Calculated properties

BaCrSe<sub>3</sub> (space group P2<sub>1</sub>/c, no. 14) was studied in r2SCAN+rVV10, where its enthalpy of formation equals -1.35 eV atom⁻¹.